First-principles data

Q: What does r2SCAN give for S substituting for Cu at the (211) twin boundary in θ-CuAl2 (Cu substitutional site, 3.5 Å off the boundary plane, 1 solute/0.74 nm²) (remark: not checked against measurements)?
A: The segregation energy from its most stable form, off the lattice sites beside an empty Cu site, in bulk CuAl2 (negative if bound) is 0.52 eV.